Q: What does r²SCAN give for BeCdZnTe2Se [C2, monoclinic]?
A: The theoretical density is 5.449 g cm⁻³, the mean nearest-neighbour distance is 2.480 Å, the lattice parameter along the a axis is 5.898 Å, the b is 18.25 Å, the c lattice constant is 5.899 Å and the lattice angle β of the conventional cell is 90.33 deg.

Task: estimate the r²SCAN result for YAuNi [Imma, orthorhombic].
Answer: theoretical density 10.62 g cm⁻³, mean nearest-neighbour distance 2.746 Å, lattice parameter along the a axis 5.276 Å, b 5.606 Å, c lattice constant 7.288 Å and mean distance between the gold site and the 12 closest atoms 2.909 Å

Task: estimate the r²SCAN result for ordered Al0.5In0.5F2 [C2/c, monoclinic].
Answer: theoretical density 4.496 g cm⁻³, mean nearest-neighbour distance 1.914 Å, lattice parameter along the a axis 13.56 Å, b 4.955 Å, c lattice constant 5.137 Å and lattice angle β of the conventional cell 111.2 deg

Task: estimate the r²SCAN result for ordered Al0.5Ga0.5PO4 [C2, monoclinic].
Answer: theoretical density 2.781 g cm⁻³, mean nearest-neighbour distance 1.571 Å, lattice parameter along the a axis 7.046 Å, b 7.028 Å, c lattice constant 6.913 Å and lattice angle β of the conventional cell 90.53 deg

Q: What does HSE give for Ge5SSeTe3 [R3m]?
A: The theoretical density is 3.996 g cm⁻³, the mean nearest-neighbour distance is 2.638 Å, the lattice parameter along the a axis is 3.810 Å, the c lattice constant is 84.98 Å and the mean distance between the germanium site and the 4 closest atoms is 2.891 Å.

Task: estimate the r²SCAN result for ordered TiTa0.5Nb0.5Cu4 [C2/m, monoclinic].
Answer: theoretical density 9.200 g cm⁻³, mean nearest-neighbour distance 2.477 Å, lattice parameter along the a axis 8.485 Å, b 5.084 Å, c lattice constant 8.483 Å and lattice angle β of the conventional cell 120.0 deg

Task: estimate the r²SCAN result for ordered PbGe3.5Si0.5 [Imm2, orthorhombic].
Answer: theoretical density 6.129 g cm⁻³, mean nearest-neighbour distance 2.506 Å, lattice parameter along the a axis 4.154 Å, b 20.85 Å, c lattice constant 5.950 Å and average distance between Pb and its 4 nearest neighbours 2.686 Å

Q: What does r²SCAN give for MgWO4 [I41/a]?
A: The theoretical density is 6.898 g cm⁻³, the mean nearest-neighbour distance is 1.864 Å, the lattice parameter along the a axis is 4.937 Å, the c lattice constant is 10.75 Å and the average distance between Mg and its 8 nearest neighbours is 2.259 Å.
When MgWO4 (P2/c) is measured, the density is 6.89 g/cm³.

Task: estimate the r²SCAN result for zinc-blende boron phosphide (+1% [110] uniaxial strain).
Answer: theoretical density 2.950 g cm⁻³, mean nearest-neighbour distance 1.965 Å, minimum first-shell distance around B 1.965 Å, longest B–X distance (X = first-shell neighbor) 1.974 Å and average transverse strain -0.106 %
When unstrained BP (cubic, F-43m) is measured, the density is 2.97 g/cm³ (theoretical density).

Q: What does r²SCAN+rVV10 give for HfZr4Se10 [P-3m1]?
A: The theoretical density is 5.777 g cm⁻³, the mean nearest-neighbour distance is 2.687 Å, the lattice parameter along the a axis is 3.781 Å, the c lattice constant is 30.95 Å and the mean distance between the zirconium site and the 6 closest atoms is 2.690 Å.

Q: What does HSE give for MgCdSi2Sb4 [I-4]?
A: The theoretical density is 4.682 g cm⁻³, the mean nearest-neighbour distance is 2.644 Å, the lattice parameter along the a axis is 6.356 Å, the c lattice constant is 11.94 Å and the average distance between Sb and its 4 nearest neighbours is 2.702 Å.

Task: estimate the r²SCAN result for TaZrMoP3 [R3, rhombohedral].
Answer: theoretical density 7.876 g cm⁻³, mean nearest-neighbour distance 2.530 Å, lattice parameter along the a axis 5.810 Å, c lattice constant 9.975 Å and mean distance between the zirconium site and the 6 closest atoms 2.577 Å

Q: What does r²SCAN give for Mg2Cu [P63/mmc]?
A: The theoretical density is 3.572 g cm⁻³, the mean nearest-neighbour distance is 2.719 Å, the lattice parameter along the a axis is 4.590 Å, the c lattice constant is 5.715 Å and the mean distance between the copper site and the 11 closest atoms is 2.884 Å.

Task: estimate the r²SCAN result for Ag4SnIn [P4/mmm, tetragonal].
Answer: theoretical density 9.417 g cm⁻³, mean nearest-neighbour distance 2.917 Å, lattice parameter along the a axis 3.631 Å, c lattice constant 8.891 Å and mean distance between the indium site and the 10 closest atoms 2.963 Å

Task: estimate the r²SCAN result for TaIrAl [I4mm, tetragonal].
Answer: theoretical density 14.58 g cm⁻³, mean nearest-neighbour distance 2.642 Å, lattice parameter along the a axis 2.904 Å, c lattice constant 10.81 Å and mean distance between the iridium site and the 12 closest atoms 2.754 Å

Task: estimate the r²SCAN+D3(BJ) result for HfSSe [Pmn21, orthorhombic].
Answer: theoretical density 6.632 g cm⁻³, mean nearest-neighbour distance 2.578 Å, lattice parameter along the a axis 3.693 Å, b 6.386 Å, c lattice constant 12.29 Å and mean distance between the hafnium site and the 6 closest atoms 2.604 Å

Task: estimate the HSE result for MgSnO3 (magnesium metastannate) [Pnma, orthorhombic].
Answer: theoretical density 5.811 g cm⁻³, mean nearest-neighbour distance 2.034 Å, lattice parameter along the a axis 5.384 Å, b 7.718 Å, c lattice constant 5.254 Å and mean distance between the tin site and the 6 closest atoms 2.059 Å

Q: What does r²SCAN give for BaPtSn2Si [I4mm, tetragonal]?
A: The theoretical density is 8.128 g cm⁻³, the mean nearest-neighbour distance is 2.732 Å, the lattice parameter along the a axis is 4.764 Å, the c lattice constant is 10.77 Å, the average nearest-neighbor distance for tin atoms is 2.725 Å and the average nearest-neighbor distance for silicon atoms is 2.360 Å.

Task: estimate the r²SCAN result for ZnNb2B6 [P6/mmm, hexagonal].
Answer: theoretical density 6.381 g cm⁻³, mean nearest-neighbour distance 1.990 Å, lattice parameter along the a axis 5.310 Å, c lattice constant 3.368 Å and mean distance between the zinc site and the 12 closest atoms 2.439 Å

Q: What does r²SCAN give for Ni2CuMg3 [P-3m1, trigonal]?
A: The theoretical density is 4.956 g cm⁻³, the mean nearest-neighbour distance is 2.622 Å, the lattice parameter along the a axis is 4.311 Å, the c lattice constant is 5.284 Å and the average distance from the Mg site to the atoms in its nearest-neighbour shell is 2.780 Å.

Q: What does r²SCAN give for Cu2CdPbTe4 [I-42m, tetragonal]?
A: The theoretical density is 6.379 g cm⁻³, the mean nearest-neighbour distance is 2.659 Å, the lattice parameter along the a axis is 6.300 Å, the c lattice constant is 12.55 Å and the mean distance between the lead site and the 4 closest atoms is 2.924 Å.

Q: What does HSE give for BiScO3 [R3c]?
A: The theoretical density is 7.196 g cm⁻³, the mean nearest-neighbour distance is 2.079 Å, the lattice parameter along the a axis is 5.763 Å, the c lattice constant is 14.54 Å and the average distance between Sc and its 6 nearest neighbours is 2.124 Å.

Task: estimate the r²SCAN result for Ca3SSe2 [Immm, orthorhombic].
Answer: theoretical density 3.404 g cm⁻³, mean nearest-neighbour distance 2.907 Å, lattice parameter along the a axis 4.143 Å, b 5.871 Å, c lattice constant 12.44 Å and mean distance between the calcium site and the 6 closest atoms 2.933 Å

Q: What does r²SCAN+D3(BJ) give for NbPt2Se3Te3 [P3m1, trigonal]?
A: The theoretical density is 8.524 g cm⁻³, the mean nearest-neighbour distance is 2.635 Å, the lattice parameter along the a axis is 3.773 Å, the c lattice constant is 17.42 Å and the mean distance between the niobium site and the 6 closest atoms is 2.811 Å.